Computed values

We ran DFT-r2SCAN on ScMgPd$_{14}$ (#123) and found that its nearest-neighbour bond length d(Mg–Pd) is 2.77 Å, its closest Pd–Pd contact distance is 2.77 Å and its nearest-neighbour bond length d(Sc–Pd) is 2.77 Å.

We ran DFT-r2SCAN on Am$_3$Si$_6$N$_{11}$ (#100) and found that its nearest-neighbour bond length d(Si–N) is 1.68 Å and its nearest-neighbour bond length d(Am–N) is 2.41 Å.